Calculated properties

When rhombohedral Fe₄Co₈Ga₃Si [R-3m] is calculated with r2SCAN meta-GGA, the net moment is 1.32 μB per atom.

When tetragonal PrSmSi [I4/mmm] is calculated with r2SCAN+rVV10 (remark: 4f moments left out), the net moment is 0.00 μB per atom.

We ran HSE06+D3 on orthorhombic ordered CdSe₀.₂₅S₀.₇₅ [Pmn2₁] and found that its net moment is 0.00 μB per atom.

We ran r2SCAN+rVV10 on Tl5Ag3(P2S6)2 [C2/c] and found that its net moment is 0.00 μB per atom.

When hexagonal YMgGe [P-62m] is calculated with r2SCAN meta-GGA, the net moment is 0.30 μB per atom.

When Mg5AgGa2 [I4/mcm] is calculated with r2SCAN meta-GGA, the net moment is 0.00 μB per atom.

When tetragonal La₁₆Pd₁₅SnSb₃₂ [I-42m] is calculated with r2SCAN+rVV10, the net moment is 0.00 μB per atom.

We ran r2SCAN+rVV10 on triclinic Hg₈Cd₇MoTe₈S₈ [P1] and found that its net moment is 0.09 μB per atom.